r2SCAN gives Ga2 Nb1 Pd1 in P4/mmm a ρλ along the worst axis of 12.6 ×10⁻¹⁶ Ω m².